Computed values

Calculations on the initial uptake of tetrakis(dimethylamido)hafnium after the inhibitor bis(dimethylamino)dimethylsilane (100 Pa; a full layer wherever it stays) on Cu2O(100) with 5.6 bridging OH per nm² (a model of copper's native oxide) versus amorphous HfO2 with 6.7 OH per nm² (precursor at 10 Pa) with transition-state theory on r²SCAN+rVV10 (no better than guessing on published processes) (remark: this method missed its lab check on sticking probabilities; first steps on ideal surfaces, not a film's selectivity; one patch of a glass that a learned potential made; the limits are for a further step that takes 1 s or no time; this approach missed its lab check on selectivity; uptake on HfO2 is rough; uptake on oxidised Cu may be too high) yield a lower-bound estimate of the decadic logarithm of the uptake-rate ratio of oxidised Cu to HfO₂ at 150 °C of 6.7, a lower-bound estimate of the decadic logarithm of the uptake-rate ratio of oxidised Cu to HfO₂ at 250 °C of 5.8, a lower-bound estimate of the decadic logarithm of the uptake-rate ratio of oxidised Cu to HfO₂ at 350 °C of 5.2, a log10 of the oxidized-Cu/HfO₂ uptake rate ratio, upper limit, at 150 °C of 11.9, a log10 of the oxidized-Cu/HfO₂ uptake rate ratio, upper limit, at 250 °C of 10.1 and a log10 of the oxidized-Cu/HfO₂ uptake rate ratio, upper limit, at 350 °C of 8.8.